Computed values

* HCOO adsorbed on Rh(111) precovered with 2.5 Me-amd per nm², 1.57 nm² cell, Me-amd: N,N'-dimethylacetamidinate: rev-vdW-DF2 shortest O–Rh bond length between adsorbate and surface 2.15 angstrom, intra-adsorbate O–C bond length 1.26 angstrom, intra-adsorbate C–H bond length 1.11 angstrom